Calculations on a surface Si atom (bonded to 4 Ti and Si, and to Ti of the adsorbate; 0.1 Å above the adsorbate-free surface's top heavy atom) beside reacted TiCp(NMe2)3 (split into C6H18N3Ti (on Si and Ti) and C5H5 (on Ti)) on bare C54-TiSi2(001) (coverage 0.64 per nm²) with r²SCAN ΔSCF on r²SCAN+rVV10 geometries (remark: its lab check passed, but had no case like this; the thin slab distorts; the surface is metastable, as it has a lower form; other products may be lower) yield a Si 2p3/2 binding energy (referenced to the Fermi level, calibrated to one measured line) of 99.01 eV, a ΔBE(Si 2p3/2) vs. the substrate peak of 0.03 eV, an initial-state contribution to the Si 2p3/2 core-level shift relative to the substrate peak of 0.13 eV and a final-state contribution to the Si 2p3/2 core-level shift relative to the substrate peak of -0.10 eV. With HSE06 on r²SCAN geometries, we obtain for a Zn atom (bonded to 4 O at 1.90 to 1.99 Å) in amorphous In-Zn-O with In:Zn = 2:1 (non-defective cell, melt-quench realization 7) (remark: such values missed their lab check; a learned potential made the glass) a ⁶⁷Zn NQCC (C_Q) of 19.7 MHz. Calculations on Te on Si's site next to interstitial O in diamond cubic Si (space group Fd-3m) (net spin 1 μB at charge +1 and 0 μB at charge 0) with r²SCAN (remark: depends on the cell's size; from an extrapolated curve; such barriers missed their lab check, and real ones can be far lower) yield an electron capture barrier Eb (classical, CCD, initial charge state q = +1) of 0.21 eV. With r²SCAN, we obtain for diffusion of zirconium in bulk copper (remark: this method missed its lab check) a Q (formation + migration) of 1.55 eV. With HSE06 on r²SCAN geometries, we obtain for an H atom (neighbours Ga at 1.61 Å (which has 3 O); nearest O at 2.54 and 2.57 Å; H at 1.82 Å) at an O vacancy holding two H (charge +1; as two H on metals; the missing O was bonded to 2 Ga and 1 Zn; nearest metals Ga at 1.8 Å, Ga at 2.2 Å, Zn at 2.3 Å, Ga at 2.9 Å and Ga at 3.2 Å) in amorphous Ga-Zn-O with Ga:Zn = 5:1 (remark: a learned potential made the glass; the structure isn't a minimum in HSE06; this form is never the stable one in HSE06) a one-third of the trace of the ¹H hyperfine tensor of 327 MHz, a ¹H hyperfine interaction along the principal axis of weakest coupling of 322 MHz, a ¹H hyperfine coupling tensor principal component (intermediate in magnitude) of 326 MHz and a principal hyperfine parameter Aii of ¹H (largest in magnitude) of 334 MHz. With PBEsol (partly with r²SCAN force constants) + T-matrix, we obtain for F_{P} in zinc-blende AlP (neutral, F relaxed off-center, resembling a vacancy-interstitial pair) (remark: not checked against measurements) a minimum resonant phonon-scattering frequency, sharp or broad, from the phase shifts δ(ω) of 2.5 THz. Calculations on tetragonal (P42/nmc) Hf0.5Zr0.5O2 with Tm on 6.25% of the cation sites and compensating vacancies on 1.56% of the O sites (stress-free, one quasi-random Hf15Zr15Tm2O63 cell) with HSE (remark: not checked against measurements) yield a mean high-frequency relative permittivity of 4.55. Calculations on one CO2 molecule in amorphous Si30B8O72 (borosilicate glass, 4 B : 15 Si) with transition-state theory on r²SCAN on r²SCAN+rVV10 geometries (remark: not checked against measurements; the glass is a bond-switching model; may hold only below about 10^4 Pa; uncertain by an order of magnitude or more; a real film may be far more permeable) yield a base-10 logarithm of the dilute-gas permeability P in mol/(m s Pa) at 25 °C, median across 5 cells of -34.9. With r²SCAN-D4//ωB97X-D3(BJ), we obtain for the gas-phase dissociation SbH(iPr)2 → SbH(iPr) + iPr (remark: not checked against measurements) an energy required to break the bond at T = 0 K of 1.91 eV. With HISS, we obtain for Fe_{Al} in rhombohedral perovskite AlLaO3 (total magnetization (μB): 4 for q = +1, 5 for q = 0) (remark: such values missed their lab check) a reorganization energy in charge state +1, from the optimized geometry of charge state 0 of 1.17 eV, a Huang–Rhys factor on the q = +1 potential energy surface, starting from the q = 0 structure of 23, an effective phonon energy ħΩ in charge state +1, along the +1/0 configuration coordinate of 44 meV, a reorganization energy in charge state 0, from the optimized geometry of charge state +1 of 1.47 eV, a Huang–Rhys factor on the q = 0 potential energy surface, starting from the q = +1 structure of 29 and an effective phonon energy ħΩ in charge state 0, along the +1/0 configuration coordinate of 46 meV. With r²SCAN+rVV10//rev-vdW-DF2, we obtain for I adatoms on Al-terminated D023-ZrAl3(110) (lateral cell area: 1.47 nm²) (remark: not checked against measurements; the surface itself rearranges; at best metastable in rev-vdW-DF2; may be far too high, as forms that rebuild the surface were set aside) an integral formation energy per adsorbate at 7.5 nm⁻², referred to gaseous I2 of -1.48 eV. With optB88-vdW//rev-vdW-DF2, we obtain for the reaction Ru(acac)3* → Ru(CH3C(O)CHC(CH2)O)(acac)2* + H* on Ru(10-15) predosed with 5.9 Al per nm² (1.69 nm² cell, acac: acetylacetonate) (remark: the same calculation in rev-vdW-DF2 missed its lab check on clean surfaces' barriers; it binds differently on the clean surface) a ΔΔE_TS (covered − clean, each vs. gas phase) of 2.36 eV. With rev-vdW-DF2, we obtain for the reaction CH2OH* → HCHO* + H* on Si-terminated ZrSi2(021) (axes c < a < b) (remark: this method missed its lab check) an activation energy (Ea) relative to the adsorbed reactant state of 0.74 eV. Calculations on the reaction La-O + CH3OH → La-OCH3 + H-O of one molecule with one La-O bond in vitreous La2Si2O7 (at a representative 2.64 Å La–O bond, with the attacked La coordinated by 8 O, and the leaving O by 1 Si and 3 La at 94°, 98° and 113° to that bond) with r²SCAN+rVV10 (remark: this method missed its lab check on reaction energies; a learned potential made the glass; other bonds change too; the search is unsure in glasses with a metal) yield a reaction free energy ΔG (T = 25 °C, p = 1 bar for each gas) of 2.00 eV, a reaction free energy ΔG (T = 400 °C, p = 1 bar for each gas) of 2.77 eV and a reaction free energy ΔG (T = 900 °C, p = 1 bar for each gas) of 3.74 eV. With rev-vdW-DF2, we obtain for nickel cyclo[CCHCHCHCH] species on Al-terminated Ni2Al3(10-11) (remark: this method missed its lab check) a formation energy w.r.t. Ni(s) + CH4(g) + H2(g) of 4.23 eV. With DD-r²SCAN, we obtain for Mg_{Ga}–V_{Ga} in GaN (total magnetization (μB): 2 for q = +2, 1 for q = +1) (remark: the same atoms are lower as another defect; such values missed their lab check) a full width at half maximum of the emission band at 0 K for electron capture at charge +2 of 0.39 eV.